First-principles data

When the reaction In-O + HCl → In-Cl + H-O of one molecule with one In-O bond in InGaZnO₄ with an amorphous structure (at one 2.12 Å In–O bond chosen for a low-energy transition state, attacked In bonded to 6 O, leaving O bonded to 1 Zn and 2 In at 116° and 138° to that bond, in the product) is calculated with r2SCAN+rVV10 (remark: a learned potential made the glass; other bonds change too; the molecule falls apart with no barrier), the leaving-group distance d(In–O_lg) at the attacked In is 2.81 Å, the distance between the attacked In and the Cl of the molecule is 2.63 Å, the separation of the migrating hydrogen from the molecule-derived chlorine is 2.14 Å and the internuclear distance r from the migrating H to the leaving-group O is 0.97 Å. We ran RPBE//rev-vdW-DF2 on CH₃NH₂* → CH₂NH₂* + H* on the Al-terminated D0₂₃ ZrAl₃(110) surface (remark: not checked against measurements) and found that its energy of reaction with all species adsorbed separately is 0.03 eV. We ran RPBE//rev-vdW-DF2 on NH₃/Si-terminated NbSi₂(101̄2) with an N precoverage of 5.9 nm⁻² (slab area 1.53 × 10⁻¹⁴ cm² per cell) (remark: the same calculation in rev-vdW-DF2 missed its lab check on clean surfaces; the surface itself rearranges; the layer rearranges into a lower form than its reference; an adsorbed state may be short-lived) and found that its E_ads (negative if bound) is -0.74 eV and its coverage-induced change in adsorption energy from the clean surface (positive if weaker) is -0.28 eV. We ran r2SCAN + T-matrix and Boltzmann transport on interstitial Mg in wurtzite ZnO in P63mc (charge +2, no free-carrier scattering, 1e20 defects/cm³, averaged over directions) (remark: this method missed its lab check on dopants that give free carriers; the defect's scattering is probably a little low; rough, as an atom is too loosely held to be harmonic) and found that its phonon thermal conductivity at 300 K with mean free paths limited to 20 nm by boundary scattering is 7.97 W/(m K), its phonon thermal conductivity at 300 K with mean free paths limited to 100 nm by boundary scattering is 13.4 W/(m K) and its phonon thermal conductivity at 300 K with mean free paths limited to 1000 nm by boundary scattering is 20.3 W/(m K). We ran HSE on B on Si's site next to Zr on Si's site in α-quartz SiO2 in P3221 (charge 0, spin 1/2, about C1 symmetry, nucleus: Si with 4 O at 1.60 to 1.61 Å, 4.3 Å from the atom with the most spin) and found that its ∫(ρ↑ − ρ↓) dV over the atom's Voronoi cell is 0.001 electrons. We ran PBE0-D3(BJ)/SMD//B3LYP-D4 with no outer waters on the aqueous conversion of [Zr(HPO4)2(OH)(H2O)2]⁻ (pentagonal bipyramidal, singlet, ligand bound by 4 phosphoryl O, protonated at phosphoryl O ×2) to [Zr(HPO4)2(OH)(H2O)3]⁻ (pentagonal bipyramidal, singlet, ligand bound by 3 phosphoryl O, protonated at phosphoryl O ×2) (balanced by liquid water; ligand, in any protonation state: phosphate) (remark: not checked against measurements) and found that its ΔG°(25 °C) is 3.7 kJ/mol. When an O atom (in C5H5MgO3; bonded to C and O; one of 2 alike) of the adsorbed product of the step O-Mg(C5H5)* + O3 → O-Mg(C5H5O3)* (earlier: MgCp2 binds at O-H and loses Cp as CpH) on OH-terminated MgO(111) with a bridging OH density of 13.1 nm⁻² (coverage = 1.09/nm2) is calculated with HSE06 ΔSCF on r2SCAN+rVV10 geometries (remark: its lab check passed, but had no case like this; the product may have lower forms; less sure, as electrons probably drifted into a level that the hole pulls down), the EB(O 1s) (adsorbate-free surface E_vac = 0, calibrated to one experimental line) is 536.33 eV and the O 1s chemical shift referenced to the substrate's own O 1s line is 4.24 eV. We ran RPBE on r2SCAN geometries on an added Mg atom in a-Ti₃₈B₂₅N₃₇ (optimized from starting points in the largest free-volume pockets, avg. over sites) (remark: the same calculation in r2SCAN missed its lab check; a learned potential made the glass; other atoms move most in some hops; single hops understate the barrier to diffusion) and found that its lowest single-hop migration barrier is 1.41 eV and its saddle-point solution energy of the lowest-barrier hop vs. bulk Mg is 1.35 eV. When CHC* → C2* + H* on Al-precovered Al/Rh-terminated RhAl(110) (15.8 Al/nm²) (slab area 1.01 × 10⁻¹⁴ cm² per cell) is calculated with rev-vdW-DF2 (remark: this method missed its lab check on clean surfaces' barriers; the surface itself rearranges), the activation energy of the reverse reaction from the separately adsorbed products is 0.87 eV and the coverage-induced shift of the transition-state energy from its clean-surface value, both relative to the gas phase is 0.70 eV. When the reaction Si-O + H2 → Si-H + H-O of one molecule with one Si-O bond in amorphous MgSiO3 (at one 1.68 Å bond picked as typical, with the attacked Si bonded to 4 O, and the leaving O to 2 Si and 1 Mg at angles of 90° and 154° to the bond) is calculated with transition-state theory on r2SCAN+rVV10 (remark: not checked against measurements; a learned potential made the glass; may be several orders of magnitude too high; the search is unsure in glasses with a metal; no tunnelling or back reaction), the log₁₀ k (k in s⁻¹, from the reactant complex, 25 °C) is -31.5 and the log10 of the reaction rate per bond in s⁻¹ at 25 °C, in equilibrium with the gas at 1 bar is -36.7. We ran GGA-PBEsol on perovskite CaTiO3 with 1 W for Ti and 1 Ca vacancy in 8 formula units (lowest arrangement found, stress-free, space group P1, pseudocubic axes a ≤ b ≤ c) (remark: not checked against measurements; the perovskite cell's tilts and polarity may come from its cation order) and found that its average bond angle at the anions bridging octahedra is 154.9 degrees and its largest departure of a unit-cell angle from 90° is 1.2 degrees. When substitutional Ga on the W site in amorphous Ru₄₆W₂₈N₂₆ (avg. over sites) is calculated with r²SCAN (remark: not checked against measurements; a learned potential made the glass; only 2 sites gave a value), the E_f of the substitutional defect relative to bulk Ga and bulk W is 0.66 eV. When the recoil ejection of H from the surface of surface obtained by adding 28.6 H atoms per nm² to bare Mo(110) (outermost H atom with 1 H-Mo bond to the surface, 2.838 eV recoil along the outward surface normal, 0.84 nm² cell, 0 K, single trajectory) is calculated with r2SCAN molecular dynamics, the m(H) within the atomic spheres at t = 2.45 fs is 0.00 μ_B, the m(H) within the atomic spheres at t = 5.79 fs is 0.24 μ_B, the m(H) within the atomic spheres at t = 10.91 fs is 0.33 μ_B, the m(H) within the atomic spheres at t = 18.14 fs is 0.37 μ_B, the m(H) within the atomic spheres at t = 28.68 fs is 0.38 μ_B and the m(H) within the atomic spheres at t = 40.38 fs is 0.38 μ_B. We ran PBEsol on rescaled r2SCAN geometries on an excess fluorine atom in a-TiN (zero-point energy omitted, average of the model structures) (remark: not checked against measurements; the glass itself settled at a site, which makes this unsure; a most stable site has a host atom moved to another place, and a lower one may have been missed; a cell of the glass isn't fully settled; the settled glass's own saddles weren't calculated, which makes the barrier unsure; for H in metallic glasses such barriers are mostly above the measured ones; a learned potential made the glass) and found that its diffusion activation energy ED is 3.34 eV. When Al on Hf's site next to a vacancy of O in HfO2 in Pca21 (charge +2, spin 1/2, on the O site with 4 Hf at a mean 2.18 Å, about C1 symmetry, nucleus: Hf with 7 O at 2.04 to 2.50 Å, 2.5 Å from the atom with the most spin) is calculated with HSE (remark: the electron may be partly the host's own), the ∫(ρ↑ − ρ↓) dV over the atom's Voronoi cell is -0.005 electrons and the d-orbital spin population in the atom's PAW sphere is -0.005 electrons. When a S atom occupying an O lattice site (SO) in quartz-type germanium dioxide (spin state with total moment 1 μB for defect charge +1 and 0 μB for defect charge 0) is calculated with HSE (remark: the same atoms are lower as another defect; such barriers missed their lab check, and real ones can be far lower), the classical electron capture barrier at charge +1 from the configuration coordinate diagram is 2.22 eV, the nonradiative electron capture barrier in the Marcus approximation, charge state +1 before capture is 2.36 eV, the classical hole capture barrier at charge 0 from the configuration coordinate diagram is 0.13 eV and the hole capture barrier from Marcus theory (initial charge state 0) is 0.09 eV. We ran RPA on r2SCAN's orbitals on a single Ag impurity atom in a bond-switched amorphous SiO₂ network at ordinary density (charge state +1, averaged over cells) (remark: not checked against measurements; the glass is a bond-switching model; from 1 of 2 cells) and found that its correction to the r2SCAN migration barrier, 10 Å from the minimum-energy site is 0.00 eV. When one impact of a neutral 25 eV Ar atom on Si(111), with one Cl on each top Si atom (incident along the normal, on a line that passes 1.72 Å from Cl 2.1 Å above the top and 1.72 Å from Si at the top, slab at 0 K, at the moment of the greatest force on the projectile) is calculated with r2SCAN+rVV10 on r2SCAN geometries (remark: not checked against measurements; one trajectory, not a mean), the PE vs. resting slab + distant projectile is 12.92 eV. We ran HISS on interstitial O near the interface of HfO2 on Ge(001) (5.9 Å into the amorphous HfO2 from interface 1, the upper (001) face of Ge against HfO2, bonded to 3 Hf + 1 O at charge 0, bonded to 3 Hf at charge -2) (remark: one site in one model; includes a wider rearrangement of the stack; the defect moves or rebonds away from this site; its depth differs with its charge; the same calculation in HSE06 missed its lab check) and found that its Fermi energy relative to the Ge VBM at which charge states 0 and -2 are equally stable is 0.11 eV. We ran LC-ωPBE-D3(BJ)/SMD//B3LYP-D4 on the aqueous cleavage of the Si-O bond of Si(OH)2-O in the ring Si(OH)2O(SiH2O)2 (a cluster model of strained SiO2) by HO2⁻ (keeping its O-O bond) (3 additional explicit water molecules, 1 M etchant, associative mechanism) (remark: this method missed its lab check) and found that its free energy of the pre-reaction complex with respect to the isolated reactants at 25 °C is -21.1 kJ/mol, its ΔG‡(TS1) vs. separated reactants (Si–O formation, 25 °C) is 29.1 kJ/mol, its ΔG(INT) vs. separated reactants (adduct, 25 °C) is 2.2 kJ/mol, its Gibbs free energy of TS2 (Si–O bond cleavage) relative to the separated reactants at 25 °C is 36.8 kJ/mol and its ΔG of the product complex vs. separated reactants (25 °C) is -8.0 kJ/mol. When an F atom (in F5Mo; bonded to Mo, and to Cu of the surface; F-Mo 1.94 Å, F-surface Cu 2.14 Å; one of 2 alike) of the adsorbed product of the step MoF6 → MoF5* + F* on clean Cu(111) surface (coverage = 1.14/nm2) is calculated with PBEsol ΔSCF on r2SCAN+rVV10 geometries (remark: not checked against measurements; may be in another magnetic state; the product may have lower forms), the BE(F 1s) + Φ(adsorbate-free surface) − BE(F 1s, F bonded to Mo in MoF₆ gas) is -4.40 eV. We ran r2SCAN on HSE06 geometries on the C-H pair (C_N–Hᵢ) in h-boron nitride in P6₃/mmc (at the measured lattice, charge -1, spin 1/2, about C3v symmetry, nucleus: H with 1 C at 1.29 Å, part of the defect and with the most spin) (remark: this charge is never the stable one) and found that its A_iso(¹H) is 238 MHz, its ¹H anisotropic hyperfine constant b (A∥ = a + 2b) is 21.8 MHz and its ∫(ρ↑ − ρ↓) dV over the atom's Voronoi cell is 0.186 electrons. When dissociation of adsorbed H₂ into 2 adsorbed H on Ir(211) precovered with 2.2 MeCp per nm² (slab area 1.82 × 10⁻¹⁴ cm² per cell) is calculated with r2SCAN+rVV10//rev-vdW-DF2 (remark: not checked against measurements; it may split as it lands), the energy of reaction with all species adsorbed separately is -1.24 eV. We ran HSE on the Al-F pair (Al_Ga–Fᵢ) in α-gallium nitride (charge 0, spin 1/2, about Cs symmetry, nucleus: Ga with 4 N at 1.88 to 1.95 Å, 1.88 Å from the atom with the most spin) (remark: this charge is never the stable one; the isotropic part lacks core polarization) and found that its ⁶⁹Ga principal hyperfine coupling constant (smallest in magnitude) is -103 MHz, its middle principal value of A(⁶⁹Ga) by magnitude is -108 MHz and its gallium-69 hyperfine parameter along the principal axis of strongest coupling is -108 MHz. When Ru on Zr's site in ZrSi2 in Cmcm is calculated with r²SCAN (remark: not checked against measurements), the solution energy of Ru relative to bulk Ru and bulk Zr is 2.62 eV. We ran HSE on a Cd atom occupying a Sn lattice site (CdSn) in rutile tin dioxide in P4₂/mnm (charge +1, spin 3/2, about C1 symmetry, nucleus: O with 2 Sn at 2.12 to 2.13 Å and 1 Cd at 2.31 Å, with the most spin, mean of 2 alike) and found that its isotropic ¹⁷O hyperfine constant A_iso is -15.7 MHz, its ¹⁷O anisotropic HFCC A_aniso (A∥ = A_iso + 2A_aniso) is -42.8 MHz, its ¹⁷O quadrupole coupling constant is -13.7 MHz, its quadrupole asymmetry parameter is 0.49, its ∫(ρ↑ − ρ↓) dV over the atom's Voronoi cell is 0.869 electrons and its s-orbital spin population in the atom's PAW sphere is 0.013 electrons. We ran LAK ΔSCF on r2SCAN geometries on an In atom (with a share of the trapped electrons; neighbours O at 2.08, 2.12 and 2.13 Å; nearest metal Ga at 2.65 Å; 2.03 Å from the defect) at an O vacancy holding one H (charge -1; as H on metal; the missing O was bonded to 1 In, 1 Ga and 1 Zn; nearest metals Ga at 1.5 Å, Zn at 1.9 Å, In at 2.0 Å, Zn at 3.4 Å and Zn at 3.7 Å) in a-InGaZnO (In:Ga:Zn = 2:1:2) (remark: not checked against measurements; a learned potential made the glass; it may ionize in a larger cell; metals trap two of the electrons, and in HSE06 such forms are almost never as stable as charge +1; without the cell's charged background, about 0.2 eV higher per unit of positive charge) and found that its In 3d core-level binding energy shift relative to the In average in the defect-free film is -0.84 eV. We ran harmonic transition-state theory on optB88-vdW//rev-vdW-DF2 on O₂* dissociation to 2 O* on Rh(111) + 1.3 hfac/nm² (1.57 nm² cell, hfac: hexafluoroacetylacetonate) (remark: the same calculation in rev-vdW-DF2 missed its lab check on clean surfaces' barriers; any barrier to entering the layer is left out) and found that its base-10 logarithm of the reaction probability per incident gas molecule at 300 °C, if not blocked by the layer is 0.0. When an F atom (bonded to C, and to Ti of the surface) of intact adsorbed octafluorocyclobutane on bare, unpassivated (101) surface of the anatase polymorph of TiO₂ (coverage = 0.86/nm2) is calculated with r2SCAN ΔSCF on r2SCAN+rVV10 geometries (remark: its lab check passed, but had no case like this), the EB(F 1s) (adsorbate-free surface E_vac = 0, calibrated to one experimental line) is 694.03 eV. When an O atom (bonded to 1 Ga and 3 Zn; to 1 Ga and 2 Zn without the defect; 2.91 Å from the defect) at interstitial H (charge -1; as H on metal; nearest metals Zn at 1.6 Å, Zn at 1.8 Å, Ga at 3.1 Å, Ga at 3.2 Å and Zn at 3.3 Å) in a-GaZnO (Ga:Zn = 1:1) is calculated with HSE06 on r2SCAN geometries (remark: such values missed their lab check; a learned potential made the glass; usually not the lowest form at this charge), the ¹⁷O quadrupolar coupling constant C_Q is -1.78 MHz. When vacancy-compensated Ba-doped HfO₂ in the antipolar Pbca structure, 6.25% Ba on cation sites, 3.12% V_O on O sites (on a (111) polar-phase template at +2% epitaxial strain, in its own energetically favored orientation, one Hf₃₀Ba₂O₆₂ quasirandom configuration) is calculated with HSE06 on r2SCAN+rVV10 geometries (remark: not checked against measurements), the total energy relative to the ferroelectric orthorhombic (Pca2_1) film is -11.2 meV per formula unit. We ran PBEsol on rescaled r2SCAN geometries on a free-standing 0.75 nm thick (100) film of OsAl in Pm-3m (5 atomic layers, both faces Al-terminated, 300 K, current along [011]) (remark: not checked against measurements) and found that its G_ball/W is 5.52 G₀/nm, its ballistic conductance normalised to cross-sectional area is 0.572 ×10¹⁵ S/m², its ballistic conductance per unit area relative to bulk is 0.417 and its fraction of bulk conductivity at the same constant scattering time is 0.416.